When trigonal LaMg$_2$N$_2$ (space group P$\bar{3}$m1) is calculated with r²SCAN, the wavelength (dip in reflectance) is 580 nm and the reflectance (dip in reflectance) is 13 %.

When orthorhombic Sr$_2$PtIrN$_2$ (space group Pmmm) is calculated with r²SCAN, the wavelength (dip in reflectance) is 500 nm and the reflectance (dip in reflectance) is 32 %.

We ran r²SCAN on hexagonal Sr$_3$Ca$_2$Al$_5$Sn (space group P$\bar{6}$m2) and found that its wavelength (dip in reflectance) is 700 nm and its reflectance (dip in reflectance) is 51 %.

We ran r²SCAN on monoclinic CaRhSi (space group P2$_1$/c) and found that its wavelength (dip in reflectance) is 520 nm and its reflectance (dip in reflectance) is 45 %.

We ran r²SCAN on BaNbTeO6 (space group P-31c) and found that its wavelength (dip in reflectance) is 460 nm and its reflectance (dip in reflectance) is 5 %.

We ran r²SCAN on monoclinic AgZnGa$_4$ (space group P2/c) and found that its wavelength (dip in reflectance) is 620 nm and its reflectance (dip in reflectance) is 79 %.

We ran r²SCAN on rhombohedral Zr$_6$CON$_2$ (space group R3) and found that its wavelength (dip in reflectance) is 430 nm and its reflectance (dip in reflectance) is 38 %.

When RuAu2Zn5 (space group I4/mmm) is calculated with r²SCAN, the wavelength (dip in reflectance) is 480 nm and the reflectance (dip in reflectance) is 47 %.

When Ba2Ag3ZnIn4 (space group P-4m2) is calculated with r²SCAN, the wavelength (dip in reflectance) is 400 nm and the reflectance (dip in reflectance) is 43 %.

When MnCuAl (space group P4/nmm) is calculated with r²SCAN, the wavelength (dip in reflectance) is 740 nm and the reflectance (dip in reflectance) is 54 %.

When tetragonal Pd$_5$ZnSi (space group P4/mmm) is calculated with r²SCAN, the wavelength (dip in reflectance) is 520 nm and the reflectance (dip in reflectance) is 55 %.

We ran r²SCAN on rhombohedral La$_6$RhIrPt$_2$ (space group R3) and found that its wavelength (dip in reflectance) is 480 nm and its reflectance (dip in reflectance) is 38 %.